compound & case & method & remark & formation energy per atom relative to the bulk metal [eV] & binding energy per atom relative to free atoms (positive = bound) [eV] \\
\hline
a 2-atom Pd cluster on Si(111), with one CH3 on each top Si atom & lowest form found, unreacted with the surface & rev-vdW-DF2 & the same calculation in r2SCAN+rVV10 missed its lab check; an atom lies within the surface; a much lower form may have been missed; rests on an intact structure that is metastable against reacting with the surface; a lower structure may have been missed; the heaped form may be barely stable, or a saddle & 2.46 & 1.56 \\